Calculated properties

Formula, System, Theory, Result
M-yttrium tantalate, (010)-oriented surface, r2SCAN meta-GGA, surface energy σ 0.8 J/m^2
scheelite-type barium tungstate, -, TASK, theoretical E_g^dir − E_g (TASK) 0.02 eV